DFT results

We ran MACE-MPA-0 (machine-learned potential) on Hf₂CoZnGe₂ (P3m1, no. 156) (remark: without LO-TO splitting) and found that its ω_max(Γ) is 251 cm-1. We ran PET-OMAD-S (machine-learned potential) on Li₅AuO₂Te (P4/mmm, no. 123) and found that its polycrystalline shear modulus in the Voigt-Reuss-Hill approximation is 17.03 GPa, its Young's modulus (Voigt–Reuss–Hill average) is 45.59 GPa, its single-crystal elastic constant C11 is 73.17 GPa, its single-crystal elastic constant C12 is 24.54 GPa, its single-crystal elastic constant C13 is 38.74 GPa and its single-crystal elastic constant C33 is 76.69 GPa. When ScNbCo₄ (F4̄3m, no. 216) (+2% (110) biaxial strain) is calculated with LDA, the DOS within ~0.2 eV of EF is 1.339 states/eV per atom. When LaInSiSn (Pmmm, no. 47) (keeping the LaInGaSn lattice) is calculated with LDA (remark: doubtful), the Fermi velocity averaged over the Fermi surface is 6.832 10⁵ m/s. We ran r²SCAN on HfPbGe₂O₈ (Cmmm, no. 65) and found that its enthalpy of formation is -2.06 eV per atom. We ran rVV10 on Hf₃SSeTe₄ (P3m1, no. 156) and found that its lattice parameter a is 3.906 Å, its c-axis lattice parameter is 19.71 Å, its ρ is 7.376 g/cc and its mean NN distance is 2.794 Å. We ran r²SCAN on TiRhSi (P63/mmc) and found that its atomic volume is 14.0 Å3/atom. When L12 Pt₃Cu is calculated with rSCAN, the atomic volume is 14.4 Å3/atom.